SrSiF<sub>6</sub> in R-3m, no. 166 by DFT (r2SCAN) => mass per unit volume 4.10 g/cm³, E<sub>compound</sub> − E<sub>competing</sub> phases -106 meV atom⁻¹, cohesive energy (E<sub>coh</sub>) 5.28 eV/atom
Co<sub>7</sub>Y<sub>2</sub>B<sub>3</sub> in P6/mmm, no. 191 by DFT (r2SCAN) => mass per unit volume 7.48 g/cm³, E<sub>compound</sub> − E<sub>competing</sub> phases 44 meV atom⁻¹, cohesive energy (E<sub>coh</sub>) 5.30 eV/atom, total DOS at the Fermi energy 0.51 per eV per atom
PbK<sub>2</sub>O<sub>2</sub> in P-1, no. 2 by r2SCAN+rVV10 => mass per unit volume 4.84 g/cm³, E<sub>compound</sub> − E<sub>competing</sub> phases -8 meV atom⁻¹, cohesive energy (E<sub>coh</sub>) 3.56 eV/atom
In<sub>3</sub>Y<sub>6</sub>O in Cmc2<sub>1</sub>, no. 36 by DFT (r2SCAN) => mass per unit volume 5.43 g/cm³, E<sub>compound</sub> − E<sub>competing</sub> phases 105 meV atom⁻¹, cohesive energy (E<sub>coh</sub>) 4.46 eV/atom, total DOS at the Fermi energy 0.51 per eV per atom
SnMnCo<sub>2</sub> in F-43m, no. 216 by DFT (r2SCAN) => mass per unit volume 8.65 g/cm³, E<sub>compound</sub> − E<sub>competing</sub> phases 219 meV atom⁻¹, cohesive energy (E<sub>coh</sub>) 3.90 eV/atom, total DOS at the Fermi energy 0.84 per eV per atom
MnHf in Pm-3m, no. 221 by DFT (r2SCAN) => mass per unit volume 10.90 g/cm³, E<sub>compound</sub> − E<sub>competing</sub> phases 138 meV atom⁻¹, cohesive energy (E<sub>coh</sub>) 4.84 eV/atom, total DOS at the Fermi energy 1.65 per eV per atom
columbite-type NiV2O6 in Pbcn by r2SCAN+U => mass per unit volume 4.81 g/cm³, E<sub>compound</sub> − E<sub>competing</sub> phases 7 meV atom⁻¹
stannite-type InZn<sub>2</sub>CuSe<sub>4</sub> by DFT (r2SCAN) => mass per unit volume 5.49 g/cm³, E<sub>compound</sub> − E<sub>competing</sub> phases 5 meV atom⁻¹, cohesive energy (E<sub>coh</sub>) 3.12 eV/atom
Co<sub>6</sub>FeMn<sub>5</sub> in Cmmm, no. 65 by DFT (r2SCAN) => mass per unit volume 8.15 g/cm³, cohesive energy (E<sub>coh</sub>) 4.22 eV/atom
HfSe2S in P21/m by r2SCAN+rVV10 => mass per unit volume 6.86 g/cm³, E<sub>compound</sub> − E<sub>competing</sub> phases -6 meV atom⁻¹, cohesive energy (E<sub>coh</sub>) 5.06 eV/atom
Ti4MoCo in Cmmm by DFT (r2SCAN) => mass per unit volume 6.14 g/cm³, E<sub>compound</sub> − E<sub>competing</sub> phases 60 meV atom⁻¹, cohesive energy (E<sub>coh</sub>) 4.97 eV/atom, total DOS at the Fermi energy 0.59 per eV per atom
TbTh2Si2 in P4/mbm by DFT (r2SCAN) => mass per unit volume 8.93 g/cm³, E<sub>compound</sub> − E<sub>competing</sub> phases -1 meV atom⁻¹, total DOS at the Fermi energy 0.69 per eV per atom
InPt<sub>2</sub>Y in P6<sub>3</sub>/mmc, no. 194 by r2SCAN+rVV10 => mass per unit volume 12.37 g/cm³, E<sub>compound</sub> − E<sub>competing</sub> phases -25 meV atom⁻¹, cohesive energy (E<sub>coh</sub>) 5.87 eV/atom, total DOS at the Fermi energy 0.56 per eV per atom
AuMg<sub>4</sub>Ba in Pmma, no. 51 by DFT (r2SCAN) => mass per unit volume 4.41 g/cm³, E<sub>compound</sub> − E<sub>competing</sub> phases 15 meV atom⁻¹, cohesive energy (E<sub>coh</sub>) 2.37 eV/atom, total DOS at the Fermi energy 0.63 per eV per atom
Ga<sub>2</sub>Ni<sub>3</sub>Zr in P6<sub>3</sub>/mmc, no. 194 by DFT (r2SCAN) => mass per unit volume 8.30 g/cm³, E<sub>compound</sub> − E<sub>competing</sub> phases 1 meV atom⁻¹, cohesive energy (E<sub>coh</sub>) 4.76 eV/atom, total DOS at the Fermi energy 0.52 per eV per atom
GdHg3 in P63/mmc by DFT-PBEsol => mass per unit volume 13.71 g/cm³, E<sub>compound</sub> − E<sub>competing</sub> phases -40 meV atom⁻¹, total DOS at the Fermi energy 0.65 per eV per atom